DFT results

Crystal  Space group  lab value  Functional  Result
Hg6SiPo4S4  F-43m  -  r2SCAN+rVV10  density 7.95 g/cm3; decomposition energy ΔEd (compound minus competing phases) 106 meV/atom; atomisation energy per atom 2.22 eV per atom; electronic DOS g(EF) 0.01 per eV per atom
YBiIn2O6  #73  -  r2SCAN+rVV10  density 7.17 g/cm3; decomposition energy ΔEd (compound minus competing phases) 82 meV/atom; atomisation energy per atom 5.13 eV per atom
Ba3La2Sb4  #20  -  r2SCAN meta-GGA  density 5.67 g/cm3; decomposition energy ΔEd (compound minus competing phases) 31 meV/atom; atomisation energy per atom 4.08 eV per atom
Na4Ir3O8  P4132  -  r2SCAN meta-GGA  density 7.27 g/cm3; decomposition energy ΔEd (compound minus competing phases) 24 meV/atom; atomisation energy per atom 4.50 eV per atom
Sr2Gd2Lu2NiTe5  Cm  -  r2SCAN meta-GGA  density 6.80 g/cm3; atomisation energy per atom 4.43 eV per atom; electronic DOS g(EF) 0.174 per eV per atom
Si3S7  #164  -  r2SCAN+rVV10  density 1.75 g/cm3; decomposition energy ΔEd (compound minus competing phases) 91 meV/atom; atomisation energy per atom 4.19 eV per atom
AgAlTi2O6  #157  -  r2SCAN meta-GGA  density 5.08 g/cm3; decomposition energy ΔEd (compound minus competing phases) 64 meV/atom; atomisation energy per atom 6.09 eV per atom
KAl2SbO6  #12  -  r2SCAN meta-GGA  density 4.25 g/cm3; decomposition energy ΔEd (compound minus competing phases) 17 meV/atom; atomisation energy per atom 5.29 eV per atom
LaSmSiO5  #2  LaSmSiO5 (P21/c): density 6.1 g/cm³ (solid solution)  r2SCAN meta-GGA  density 5.89 g/cm3; decomposition energy ΔEd (compound minus competing phases) 40 meV/atom
ScGa2  #191  -  r2SCAN+rVV10  density 5.90 g/cm3; atomisation energy per atom 4.06 eV per atom; electronic DOS g(EF) 0.362 per eV per atom
NaAlV3O8  #166  -  r2SCAN+U  density 3.88 g/cm3; decomposition energy ΔEd (compound minus competing phases) 199 meV/atom
B2 PdIn  -  -  DFT-LDA  density 11.06 g/cm3; decomposition energy ΔEd (compound minus competing phases) 14 meV/atom; electronic DOS g(EF) 0.34 per eV per atom
Ba9B60O20  P21  -  r2SCAN meta-GGA  density 4.12 g/cm3; decomposition energy ΔEd (compound minus competing phases) 47 meV/atom; atomisation energy per atom 6.32 eV per atom
Cs3OsO6  #194  -  r2SCAN meta-GGA  density 4.83 g/cm3; decomposition energy ΔEd (compound minus competing phases) 92 meV/atom; atomisation energy per atom 4.07 eV per atom
CuMnO3  #44  -  r2SCAN+U  density 5.94 g/cm3
CeCoPN  #129  -  r2SCAN+rVV10  density 6.71 g/cm3; atomisation energy per atom 5.64 eV per atom; electronic DOS g(EF) 0.307 per eV per atom